First-principles data

## Cs4RuO5 (C2)
DFT (r2SCAN) results
calculated minimum vertical gap between the valence and conduction bands: 1.34 eV

## trigonal AlGeO<sub>3</sub> (P-31m)
hybrid DFT (HSE06) results
optical permittivity ε<sub>opt</sub>: 3.20
min ω<sub>opt</sub>(Γ): 203 cm^-1
highest zone-centre phonon wavenumber with the longitudinal-optical (LO) correction: 865 cm^-1

## pyrophanite (MnTiO<sub>3</sub>) (R-3), (0001)-oriented surface
r2SCAN+U results
γ<sub>surf</sub>: 0.92 J/m^2

## murdochite-type Mg<sub>6</sub>MnO<sub>8</sub>
Boltzmann equation in r2SCAN+U results
remark: without scattering by spins
r2SCAN+U Boltzmann-transport phonon thermal conductivity anisotropy factor (highest/lowest direction) at T = 300 K: 1.00
lattice thermal conductivity along the least conductive direction at 300 K (BTE, r2SCAN+U): 16.91 W m-1 K-1
r2SCAN+U direction-averaged lattice thermal conductivity κ<sub>L</sub> at 300 K: 16.9 W m-1 K-1

## cubic USi<sub>3</sub> (Pm-3m), (1 1 0)-oriented surface
DFT (r2SCAN) results
γ<sub>surf</sub>: 1.50 J/m^2

## alpha-Bi2O3 (P21/c)
an optimally tuned hybrid (PBE-based, with a spin-orbit correction) results
calculated difference between the minimum direct gap and the fundamental gap with the optimally tuned hybrid functional: 0.18 eV

## monoclinic WO3 (P21/c)
r2SCAN+U, from the elastic constants results
polycrystalline longitudinal sound velocity: 3.82 km s⁻¹
transverse elastic wave velocity v<sub>t</sub> of the polycrystalline material: 2.59 km s⁻¹
Debye characteristic temperature from elastic data: 351 K
lab value: WO3 (phase not stated): Debye temperature 380 K (1 to 55 K, calorimetric, heat capacity)

## rhombohedral Ca<sub>3</sub>Tl<sub>4</sub> (R-3)
DFT (r2SCAN) results
D<sub>calc</sub>: 7.75 g/cm³
E<sub>hull</sub> (compound itself excluded from the hull): 15 meV atom⁻¹
atomisation energy per atom: 2.53 eV per atom
total DOS at the Fermi energy: 0.49 per eV per atom

## orthorhombic ScCoRu (Imma)
r2SCAN, from the Fermi surface results
mean plasma frequency: 3.77 eV

## In2GeTe4 (I-4)
r2SCAN+rVV10 results
min ω<sub>opt</sub>(Γ): 23 cm^-1
highest phonon frequency: 177.4 cm^-1

## Dy2Pd2In (P4/mbm)
isotropic Eliashberg theory in r2SCAN results
isotropic Eliashberg T<sub>c</sub> (r2SCAN, SOC-corrected where applicable): 0.1 K

## Y2CrSbO7 (Imma)
DFT (r2SCAN) results
D<sub>calc</sub>: 5.82 g/cm³
E<sub>hull</sub> (compound itself excluded from the hull): -9 meV atom⁻¹
atomisation energy per atom: 6.01 eV per atom

## In4SbAs3 (P-43m), temperature: 300, mass of: Sb, mass: 74.9
Boltzmann equation in r2SCAN+rVV10, with Sb's mass set to 74.9 results
mean fractional linewidth ⟨Γ/ω⟩ at T = 300 K from the phonon BTE (r2SCAN, one element assigned a different mass): 0.96 %
off-diagonal share of the phonon thermal conductivity at 300 K from r2SCAN Boltzmann transport with one atomic species assigned a different mass: 0.88 %
Γ<sub>4ph</sub>/Γ<sub>total</sub> of heat-carrying phonons at 300 K (r2SCAN, BTE, mass of one element changed): 27.4 %
mean free path Λ<sub>50</sub> at which the normalized cumulative κ<sub>lat</sub> reaches 0.5 (r²SCAN BTE, one element's mass modified, T = 300 K): 299.7 nm

## cubic Ba<sub>3</sub>WO<sub>6</sub> (Fm-3m)
DFT (r2SCAN) results
heat of formation: -2.84 eV per atom

## monoclinic Hf<sub>2</sub>Ti<sub>2</sub>N<sub>3</sub> (C2/m)
r2SCAN, intrinsic part, bands filled at 300 K results
r2SCAN spin Hall conductivity with spin polarization parallel to the spin current: 137 ħ/e S/cm
intrinsic spin Hall conductivity calculated with r²SCAN: -197 ħ/e S/cm

## stillwellite-type BaBAsO<sub>5</sub>, temperature: 300
DFT-PBEsol results
maximum directional κ<sub>lat</sub> at T = 300 K from the phonon BTE with PBEsol force constants: 2.58 W m-1 K-1
PBEsol-BTE mean phonon thermal conductivity at 300 K neglecting phonon-isotope scattering: 1.41 W m-1 K-1
proportion of heat-carrying phonon scattering caused by 4-phonon interactions at 300 K (Peierls-Boltzmann equation, DFT-PBEsol): 26.0 %
PBEsol BTE phonon MFP at 50% thermal conductivity accumulation at 300 K: 2.8 nm
lattice thermal conductivity along the a axis at 300 K from the Boltzmann transport equation with the PBEsol functional: 0.78 W m-1 K-1
κ<sub>L</sub> along b at 300 K (BTE, PBEsol): 0.78 W m-1 K-1